Calculated properties

(100)-oriented silicon with 10.2 × 10¹⁴ chlorine atoms/cm² added to its bare p(2×2) asymmetric-dimer surface, one impact of a neutral 25 eV H atom, normal incidence, aimed 0.1 Å from the highest Si atom, on a line passing 1.85 Å from an Cl 1.0 Å above the top and 0.10 Å from an Si at the top, slab at 0 K by r2SCAN molecular dynamics (remark: not checked against measurements; the pseudopotentials make the closest collision's repulsion too low; one trajectory, not a mean) → kinetic energy Ek of H after scattering from the surface 22.01 eV, kinetic energy of reflected hydrogen normalised to its impact energy (E/E0) 88.1 %, θf (scattered H, from normal) 24 degrees, deflection angle of the reflected H from its incoming direction 156 degrees